Simulation summary

Si–Si bond of the Si cluster SiH(SiH3)2–SiH3 oxidized by aqueous H2O2 in the presence of H3O⁺, extra explicit H2O: 3, etchant: 1 M and preassociated, oxidation: single-step / ωB97M-V/SMD//B3LYP-D4 (remark: this method missed its lab check) / electronic energy of the transition state relative to the separated reactants (2 Si-O bonds form, Si-Si breaks, O-O breaks and 3 H transfers): 76.9 kJ/mol
HfO2 [Pca21], Zr on Hf's site next to a vacancy of O, charge -1, spin 1/2, on the O site with 4 Hf at a mean 2.18 Å, about C1 symmetry, nucleus: Hf with 6 O at 2.08 to 2.20 Å, 3.33 Å from the atom with the most spin / HSE06 (remark: the electron may be partly the host's own) / Voronoi spin population of the atom: 0.096 electrons / l = 1 component of the spin population in the atom's PAW sphere: 0.001 electrons / atomic d spin population ρd (PAW sphere): 0.062 electrons
otherwise H-covered diamond(111) surface, reaction BH2* → BH* + H* (decomposition of an adsorbed fragment; the group's H moves to a surface C atom that is two bonds from its site) at two neighbouring top atoms (C-BH2 and bare C), 0.88 nm² surface cell / transition-state theory on RPBE//r2SCAN+rVV10 (remark: r2SCAN+rVV10 missed its lab check on barriers) / log10 of the first-order rate constant for barrier crossing in 1/s at 700 °C: 8.4 / log10 of the first-order rate constant for barrier crossing in 1/s at 900 °C: 9.1 / log10 of the first-order rate constant for barrier crossing in 1/s at 1100 °C: 9.7
gaseous ZrCp2Cl, name: chlorobis(cyclopentadienyl)zirconium / binary-encounter-Bethe (BEB) theory on G0W0 levels//ωB97X-D3(BJ) (remark: not checked against measurements) / peak electron-impact TICS: 33.1 Å² / peak position of the electron-impact ionization cross section: 69 eV
amorphous In-Ga-Zn oxide (In:Ga:Zn = 5:1:3), O atom (bonded to 3 In and 1 Ga; 3.17 Å from the defect) at an O vacancy holding two H (charge +2; as one H on metal and a hydroxyl; the missing O was bonded to 2 In and 2 Zn; nearest metals In at 1.9 Å, Zn at 2.1 Å, Zn at 2.2 Å, In at 2.6 Å and Zn at 3.7 Å) / r2SCAN (remark: such values missed their lab check; a learned potential made the glass) / ¹⁷O quadrupole coupling constant (C_Q): -1.35 MHz / asymmetry parameter of the nuclear quadrupole interaction: 0.77
AlTi [P4/mmm], L1_0, uniaxial tensile stress along [110] with the remaining stress components relaxed to zero / r2SCAN / σ_true (tension, ε = 1%): 1.63 GPa / σ_true (tension, ε = 2.5%): 3.86 GPa / σ_true (tension, ε = 5%): 6.75 GPa
the reaction SiH2I2* → SiH2I* + I* on Si-terminated C54-TiSi2(111) precovered with 8.8 Si per nm², 1.36 nm² cell / rev-vdW-DF2 (remark: this method missed its lab check on clean surfaces' barriers; the clean surface was searched harder than the layer; the clean surface's value is doubtful) / transition-state destabilisation relative to the clean surface, both energies referenced to the gas (positive = less stable): 0.01 eV
amorphous mixed oxide of indium, gallium and zinc in the atomic proportions 5:1:6, O atom (bonded to 3 In and 1 Zn at 2.04 to 2.22 Å), defect-free, melt-quenched sample 5 / LAK on r2SCAN geometries (remark: such values missed their lab check; a learned potential made the glass) / ¹⁷O quadrupole coupling constant (C_Q): 2.27 MHz
antipolar Pbca-ZrO2 with 3.12% O-site vacancies that are not charge-compensated, sharing the in-plane lattice of the polar phase's (111) film at -2% biaxial strain, in the orientation where its own energy is lowest, Zr32O62 computational cell / r2SCAN+rVV10 (remark: not checked against measurements) / energy referenced to the polar Pca21 film: -24.0 meV per formula unit
reaction Al(CH3)* → Al* + CH3* on Al-terminated Al3Ti(110) precovered with 10.7 C per nm², 1.4 nm² surface supercell / RPBE//rev-vdW-DF2 (remark: the surface itself rearranges; the layer rearranges into a lower form than its reference; the layer has a lower arrangement that the search missed; the saddle has no imaginary mode on a rigid slab; may include a further rebuilding of the surface) / activation energy of the reverse reaction from the separately adsorbed products: 0.64 eV
monoclinic ZrO2 [P21/c], (Ga_{Zr}–Ge_{Zr}) defect complex, charge -3, atom: Ga with 6 O at 1.93 to 2.31 Å, part of the defect / r2SCAN / ground-state partial charge on gallium from Bader analysis: 1.98 e
wurtzite AlN [P63mc], Zn on Al's site next to interstitial H, net spin 1 μB at charge -1 and 0 μB at charge -2 / DD-r2SCAN (remark: one charge is never the lowest (negative U); the pair isn't bound at some charges; such values missed their lab check) / vertical emission energy for radiative electron capture at charge state -1: 1.63 eV / E_opt (vertical), electron photoionization to the conduction band from charge -2: 4.61 eV / vertical emission energy for radiative hole capture at charge state -2: 2.04 eV / vertical photoionisation energy for hole release from charge state -1: 5.01 eV
breakdown of Co(PF3)3 already adsorbed on cobalt (0001) into Co(PF3)2* and PF3* / harmonic transition-state theory on rev-vdW-DF2 (remark: this method missed its lab check on barriers; a bond is so stretched that an adsorbate may be little more than its pieces; a ligand is bound by another atom than usual) / log10 of the forward rate constant in s⁻¹ at 200 °C: 8.6 / log10 of the forward rate constant in s⁻¹ at 300 °C: 9.3 / log10 of the forward rate constant in s⁻¹ at 400 °C: 9.7 / log10 of the reverse rate constant in s⁻¹ at 300 °C, per site at unit coverages: 7.7
reaction HI* + O* → OH* + I* on Al-terminated D023-ZrAl3(110) / RPBE//rev-vdW-DF2 (remark: not checked against measurements) / ΔE of reaction with adsorbates at infinite separation: -1.53 eV
diamond cubic Si [Fd-3m], O on Si's site, net spin 0 μB at charge 0 and 1 μB at charge -1 / HISS (remark: it has rearranged away from the named sites; a lower electronic state was found; such values missed their lab check) / reorganisation energy λ for q = 0, starting at the q = -1 equilibrium geometry: 0.16 eV / Huang-Rhys parameter for charge state 0, from the relaxed geometry of charge state -1: 11 / effective mode energy in charge state 0, one-dimensional 0/-1 configuration coordinate: 14 meV / reorganisation energy λ for q = -1, starting at the q = 0 equilibrium geometry: 0.20 eV / Huang-Rhys parameter for charge state -1, from the relaxed geometry of charge state 0: 12 / effective mode energy in charge state -1, one-dimensional 0/-1 configuration coordinate: 17 meV
tetragonal TiSrO3 [I4/mcm], Ir_{Ti}, charge 0, spin 1/2, about C1 symmetry, nucleus: Sr with 12 O at 2.65 to 2.87 Å, 3.38 Å from the atom with the most spin / HSE06 (remark: some of the distortion may be the host's own; the sign means little, as η is near 1) / ⁸⁷Sr quadrupole coupling e²Qq/h: -5.48 MHz / nuclear quadrupole coupling asymmetry η: 0.96
(101)-oriented alpha-cristobalite SiO2 with a silanol number of 4.9 OH/nm2 (all single silanols), reaction O-SiH2(NHtBu)* + N2O → O-SiH(NHtBu)(OH)* + N2 (oxidant's insertion; following O-H* + SiH2(NHtBu)2 → O-SiH2(NHtBu)* + tBuNH2; the grafted Si is bonded to one O of the surface), 1.63 nm² surface cell / transition-state theory on HSE06-D3(BJ)//r2SCAN+rVV10 with a ωB97M-V cluster correction (remark: not checked against measurements; a lower path may exist) / log_10 k(300 °C) for barrier crossing by the adsorbed reactant (k in s⁻¹): -4.7 / log_10 k(400 °C) for barrier crossing by the adsorbed reactant (k in s⁻¹): -2.0
β-SiC, N_{i}, 3C polytype, charge 0, C2v symmetry, local vibrational mode: the 4th highest of 4, in a phonon gap / r2SCAN (remark: its lab check passed, but had no case like this) / harmonic frequency: 672 cm^-1 / harmonic wavenumber after ¹⁴N → ¹⁵N isotopic substitution at the defect N atom: 669 cm^-1
the gas-phase silylation Rh(Me-amd)(CO)2 + Si2H6 → Rh(SiH3)(CO)2 + SiH3N(C(CH3)(NCH3))(CH3), Me-amd: N,N'-dimethylacetamidinate / ωB97M-V//ωB97X-D3(BJ) (remark: not checked against measurements) / enthalpy change of the reaction at 298 K: 16.8 kJ mol⁻¹ / ΔGr at 1 bar and 100 °C: 7.2 kJ mol⁻¹ / ΔGr at 1 bar and 200 °C: 4.7 kJ mol⁻¹ / ΔGr at 1 bar and 300 °C: 2.3 kJ mol⁻¹ / ΔGr at 1 bar and 400 °C: -0.1 kJ mol⁻¹
initially bare VN(100) after substitution of 1.5 N per nm², each by 3 Cl, reaction N(surface) + 3/2 Cl2(g) → 3 Cl(surface) + 1/2 N2(g), surface unit cell of 0.67 nm² / r2SCAN+rVV10 (remark: not checked against measurements; its electronic state is in doubt) / average reaction energy from zero to this coverage: -4.83 eV
gaseous NbF2Cl, name: chlorodifluoroniobium / G0W0@ωB97X-D3(BJ)//ωB97X-D3(BJ) (remark: not checked against measurements) / IE of occupied level 1, numbered from the top with degenerate levels merged: 8.5 eV / IE of occupied level 2, numbered from the top with degenerate levels merged: 9.1 eV / IE of occupied level 3, numbered from the top with degenerate levels merged: 12.0 eV / IE of occupied level 4, numbered from the top with degenerate levels merged: 12.1 eV / IE of occupied level 5, numbered from the top with degenerate levels merged: 12.5 eV / IE of occupied level 6, numbered from the top with degenerate levels merged: 13.1 eV
lone V ad-atom directly on MgO(100), with no layer in between / PBEsol (remark: the same calculation in r2SCAN+rVV10 missed its lab check on metal adatoms; functionals disagree on its spin) / Eb of the adatom relative to the free atom (negative = bound): -1.403 eV
fourth intermediate in the aqueous cleavage of the Si-O bond of SiF3-OSiH3 (a cluster model of SiO2) by OH⁻, 6 further explicit waters, etchant at 1 mol/L, associative path; at this point: adduct / B3LYP-D4/C-PCM / length of the Si–O bond to the leaving group: 1.975 angstrom
formation of Mo(CH2CHCH2)3* and CH2CHCH2* from Mo(CH2CHCH2)4* on molybdenum (110) precovered with NH at an areal density of 9.1 × 10¹⁴ cm⁻², 1.75 nm² surface supercell / harmonic transition-state theory on RPBE//rev-vdW-DF2 (remark: the layer has a lower arrangement that the search missed; any barrier to entering the layer is left out; may be too fast, as any rise to the separated fragments isn't counted) / log10 of the probability of reaction per impinging gas molecule at 300 °C, provided the layer does not block it: -19.5
ordered Hf0.5Zr0.5O2 [Pc], (La_{Hf}–Y_{Zr}) defect complex, 0 charge state, polar o-phase, Hf and Zr ordered on alternate (001) planes / r2SCAN (remark: such values missed their lab check, which had only other elements; the frozen core may make Hf's shifts 10 to 20% too large) / initial-state chemical shift of the hafnium 4f binding energy for one atom 3.0 Å from the centre of the defect, referenced to the perfect lattice: -0.02 eV
amorphous Ga-Zn oxide (Ga:Zn = 5:1), O atom (bonded to 3 Ga; 2.78 Å from the defect) at an O vacancy holding one H (charge +1; as H on metal; the missing O was bonded to 2 Ga and 1 Zn; nearest metals Ga at 2.0 Å, Ga at 2.0 Å, Zn at 2.6 Å, Ga at 3.1 Å and Ga at 3.3 Å) / LAK on r2SCAN geometries (remark: such values missed their lab check; a learned potential made the glass) / ¹⁷O quadrupole coupling constant (C_Q): 4.61 MHz
zinc-blende Ge0.5Si0.5, W_{Ge}, at the chemical-potential limit giving the lowest formation energy, Δμ(W) = -0.93 eV, Δμ(Ge) = 0 eV (elemental references) / r2SCAN with HSE06 band edges (remark: the defect may not keep this charge in a larger cell; not checked against measurements) / formation energy at the VBM for charge state -3: 8.00 eV
cubic Y2O3, (Al_{Y}–O_{i}) defect complex, charge +1, spin 1/2, on the Y site with 6 O at a mean 2.28 Å, about C1 symmetry, nucleus: O with 1 O at 1.44 Å, 1 Al at 1.92 Å and 2 Y at 2.51 to 2.67 Å, part of the defect, 2.52 Å from the atom with the most spin / DD-PBE0 on HSE06 geometries (remark: this charge is never the stable one) / isotropic hyperfine parameter a for ¹⁷O: -24.2 MHz / anisotropic part b of the ¹⁷O hyperfine interaction (A∥ = a_iso + 2b): -20.7 MHz / ¹⁷O quadrupole coupling constant: -17.7 MHz / Voronoi spin population of the atom: 0.108 electrons
am-Ga2O3, Ga atom (bonded to 4 O; 2.46 Å from the defect) at an O vacancy holding two H (charge 0; as two H on metals; the missing O was bonded to 3 Ga; nearest metals Ga at 1.6 Å, Ga at 2.0 Å, Ga at 2.1 Å, Ga at 3.0 Å and Ga at 3.6 Å) / HSE06 on r2SCAN geometries (remark: such values missed their lab check; a learned potential made the glass) / C_Q (e²qQ/h) of ⁷¹Ga: -12.7 MHz
W substituting for Ru at the coincidence interface of RuAl(110) with Si-terminated 3C-SiC(111), 1.64 nm² of interface per solute atom, surface cell ratio 13:20, relative rotation 16.1°, residual SiC strain 0.8% / -1.3% / r2SCAN (remark: not checked against measurements; an idealized interface, with no sites tried inside the SiC; the host has moments that may be an artifact) / lowest segregation energy, referenced to a substitutional site in bulk RuAl (negative values favour segregation): -0.18 eV
theta-TaN(0001) terminated by Ta, ordered monolayer of the thiol C12H26S (R-SH → RS* + ½ H2, R = dodecyl), areal density 5.38 nm⁻², 2-molecule supercell / r2SCAN+rVV10 on rev-vdW-DF2 geometries (remark: not checked against measurements; the uncoated surface has a lower, rebuilt form) / SAM formation energy per molecule vs the unfunctionalized surface and gas-phase precursor (negative if exothermic): -3.79 eV
Ta(NtBu)(NEt2)3 adsorbed on hydroxylated rutile SnO2(110), with 4.7 terminal OH and 4.7 bridging OH per nm², coverage 0.58 per nm², intact / HSE06-D3//r2SCAN+rVV10 (remark: not checked against measurements; the gap nearly closes, so it's sensitive to the cell and method; depends on the slab's thickness; at best metastable, as a reacted form is lower in r2SCAN+rVV10) / E_ads (negative for stable adsorption): -1.22 eV